At the HSE06+D3(BJ) level, a two-dimensional crystal of WMoS3Se (Cm, No. 8) (N = 3 layers) (remark: doubtful) shows an E_vac − E_CBM of 5.1 eV.
According to r²SCAN+rVV10, Ca2La3Sn3 (P63/mcm, No. 193) has a D(E) averaged from about 0.4 eV below to about 0.4 eV above E_F of 0.466 states/eV per atom.
According to r²SCAN+rVV10, phosphorus incorporated on the oxygen sublattice (PO) (site 2 of 8) in Hf3ZrO8 (Pm, No. 6) (1/16 substitution) has a substitution energy of 8.5 eV.
According to DFT (r2SCAN), the (001) surface of Hf2CoN2 (I4/mmm) (11.6 Å film) has a D(E) averaged from about 0.2 eV below to about 0.2 eV above E_F of 0.363 states/eV per atom.
At the rVV10 level, a two-dimensional crystal of Zn2In2S5 (R3m, No. 160) (1-layer) (remark: doubtful) shows a work function φ of 4.2 eV.
According to OFR2, Ca2ZrPt3Ge4 (P-4m2, No. 115) has a D(E) averaged from about 0.4 eV below to about 0.4 eV above E_F of 0.445 states/eV per atom.
At the HSEsol level, the (010) Ga4N3As surface (Cm, No. 8) (d_slab = 5.0 Å) shows a theoretical E_g of 1.8 eV.
At the r²SCAN+D3(BJ)-ATM level, antimony incorporated on the selenium sublattice (SbSe) in TeOSe (P21/m, No. 11) (1/8 substitution) shows a net spin magnetisation per cell of 1 Bohr magnetons and a largest on-site spin moment of 0.403 Bohr magnetons.
According to hybrid DFT (HSE06), the (110) surface of AgAl3 (P4/nmm) (4.1 Å film) (remark: doubtful: it includes the strain energy of another functional's geometry) has a surface energy of 1.0 J/m^2.
According to DFT-PBEsol, Ti7Ni3 (P63mc, No. 186) has a D(E) averaged from about 0.4 eV below to about 0.4 eV above E_F of 1.307 states/eV per atom, a G_VRH of 20.77 GPa, an E_VRH of 59.37 GPa, an elastic tensor component C11 of 167.9 GPa, an elastic tensor component C12 of 133.7 GPa and an elastic tensor component C13 of 126.0 GPa.
At the DFT (r2SCAN) level, aluminum incorporated on the zinc sublattice (AlZn) in Ni3ZnC (Pm-3m, No. 221) (1/8 substitution) shows a substitution energy of -0.9 eV.
According to SevenNet-0 (machine-learned potential), the (001) Rb2CdO2 surface (Pbcn, No. 60) (d_slab = 9.4 Å) has a surface energy of 0.2 J/m^2.
At the HSE12s level, carbon incorporated on the nitrogen sublattice (CN) (site 2 of 3) in Ti8N4O (P-4m2, No. 115) (1/8 substitution) shows a D(E) averaged from about 0.4 eV below to about 0.4 eV above E_F of 0.433 states/eV per atom.
At the DFT (r2SCAN) level, a neutral vacant magnesium site (VMg) (site 1 of 4) in Mg9In2Al (P4/mmm, No. 123) (48-atom host supercell) shows a D(E) averaged from about 0.4 eV below to about 0.4 eV above E_F of 0.392 states/eV per atom.
According to hybrid DFT (HSE06), a neutral N interstitial in Pd6AgBi (P4/mmm) (32-atom cell) (remark: doubtful: the average over energy may be far from the value at the Fermi level itself, and can even change the other way) has a D(E) averaged from about 0.4 eV below to about 0.4 eV above E_F of 0.355 states/eV per atom.
At the r²SCAN+D3(BJ) level, a sheet of YbOBr (P4/nmm) (1 layer) shows an a-axis length of 3.721 Å.